First-principles data

ScHf<sub>3</sub>Mn<sub>8</sub> [#8] / DFT (r2SCAN) / mean Bader basin volume (Sc) 11.3 Å³ / mean Bader basin volume (Hf) 16.4 Å³ / mean Bader basin volume (Mn) 16.5 Å³